- Mg2Cd3S4Se (11-20) surface (space group R3m, No. 160), 8.2 Å thick layer: HSE12s IP 6.67 eV
- KYO2 (space group P63/mmc), (11-20) surface, 6.9 Å film: N12-SX IP 3.81 eV
- ordered Sn0.5Si0.5O2 (010) surface (space group Cmmm, No. 65), 12.9 Å thick layer: DFT (PBEsol) IP 7.33 eV
- NiTaO4 (space group I41md), (100) surface, 9.8 Å film: r2SCAN+rVV10 IP 7.29 eV
- NaCl-type SrS (001) surface, 17.9 Å thick layer: hybrid DFT (HSE06) IP 5.17 eV
- orthorhombic ZnSnN2 (100) surface (space group Pna21, No. 33), 8.8 Å thick layer: DFT (PBEsol) IP 5.12 eV
- AgC4N3 (space group Ima2, No. 46), two-dimensional structure, 1L nanosheet: HSE06+D3(BJ) IP 6.50 eV
- GaS2 (space group P-1, No. 2), two-dimensional structure, 1L nanosheet: r2SCAN+D3(BJ) IP 5.31 eV
- BaRh2F12 (space group P-1, No. 2), two-dimensional structure, N = 2 layers: HSE06+D3(BJ) IP 10.36 eV
- RbSnCl3 (100) surface (space group P21/m, No. 11), 5.5 Å thick layer: DFT (PBEsol) IP 6.48 eV
- CsKNa2Te2 (space group P-3m1), (10-10) surface, 9.3 Å film: DFT (r2SCAN) IP 4.01 eV
- Ba2Ag2S2Se (001) surface (space group C2/m, No. 12), 5.9 Å thick layer: rev-vdW-DF2 IP 4.47 eV
- NpSeO5 (space group P21/m, No. 11), two-dimensional structure, N = 2 layers: rVV10 IP 5.86 eV
- ordered Cd0.6Zn0.4Te (010) surface (space group Cm, No. 8), 8.9 Å thick layer: HISS IP 6.03 eV
- K3VO4 (100) surface (space group I-42m, No. 121), 8.3 Å thick layer: r2SCAN+rVV10 IP 5.25 eV
- YAgOSe (11-20) surface (space group R-3m, No. 166), 9.9 Å thick layer: HISS IP 5.83 eV
- RbScS2 (11-20) surface (space group R-3m, No. 166), 7.6 Å thick layer: r2SCAN+D3(BJ)-ATM IP 4.69 eV
- Sc2Te3 (space group Immm), (010) surface, 8.7 Å film: vdW-DF-cx IP 5.01 eV
- Rb2N3I (space group P4/mbm), (100) surface, 6.2 Å film: hybrid DFT (HSE06) IP 6.03 eV
- ScWN3 (001) surface (space group P21/m, No. 11), 7.5 Å thick layer: DFT (r2SCAN) IP 5.58 eV
- Sr2Sb2Te, (101) film, about 12 Å thick (on the ordered crystal's own axes), with Bi for the outermost Sb: DFT-LDA IP 2.82 eV
- SrTiN2, slab model of the (100) surface, film thickness ~10 Å: DFT (PBEsol) IP 3.45 eV
- Sr2TeBr2 (space group R-3m, No. 166), two-dimensional structure, 1L nanosheet: DFT (r2SCAN) IP 6.12 eV
- CuSiAsS (11-20) surface (space group R3m, No. 160), 3.8 Å thick layer: r2SCAN+SOC IP 5.49 eV
- C2N2H5Cl (space group Cmc21, No. 36), two-dimensional structure, N = 3 layers: r2SCAN+D3(BJ) (remark: doubtful) IP 7.57 eV
- Cu2CdSiS2Te2 (110) surface (space group Fmm2, No. 42), 8.6 Å thick layer: DFT (r2SCAN) IP 5.40 eV
- HfPt2S3Se3 (space group Cm, No. 8), two-dimensional structure, N = 2 layers: r2SCAN+rVV10 (remark: doubtful) IP 5.75 eV
- La2OS2, slab model of the (010) surface, ≈8-Å-thick layer, indices in the ordered crystal's lattice basis: DFT (r2SCAN) IP 4.94 eV
- YAgSe2 (10-10) surface (space group P-3m1, No. 164), 13.9 Å thick layer: DFT (PBEsol) IP 5.05 eV
- NpI3 (0001) surface (space group P63/m, No. 176), 9.1 Å thick layer: DFT (r2SCAN) (remark: not the ground state) IP 6.14 eV
- ScCuSe2 (space group P3m1), (11-20) surface, 7.8 Å film: HISS IP 6.06 eV
- KZnP (space group P63/mmc), (11-20) surface, 8.1 Å film: PBEsol+D3(BJ) IP 3.65 eV